Simulation summary

When an O atom (bonded to 1 In and 2 Ga; 2.70 Å from the defect) at an O vacancy holding one H (charge +1; as H on metal; the missing O was bonded to 3 Ga and 1 Zn; nearest metals Ga at 1.8 Å, Ga at 2.0 Å, Ga at 2.4 Å, Zn at 2.6 Å and Ga at 3.6 Å) in amorphous InGaZnO_x (In/Ga/Zn molar ratio 1/4/1) is calculated with HSE06 on r2SCAN geometries (remark: such values missed their lab check; a learned potential made the glass), the quadrupole coupling C_Q of ¹⁷O is 5.95 MHz.
When a C atom (in C7H12HfNO; bonded to 3 H and N; one of 2 alike) of the adsorbed product of the step O-Hf(C5H5)(NMe2)2* + H2O → O-Hf(C5H5)(NMe2)(OH)* + HNMe2 (earlier: HfCp(NMe2)3 binds at O-H and loses NMe2 as HNMe2) on amorphous HfO2 with 6.7 OH per nm² (coverage 0.84 per nm²) is calculated with PBEsol ΔSCF on r2SCAN+rVV10 geometries (remark: not checked against measurements; one small patch, and a learned potential made the glass; the product may have lower forms), the core-level C 1s binding-energy shift (relative to C bonded to 3 H and N in gaseous HfCp(NMe2)3) is -0.69 eV.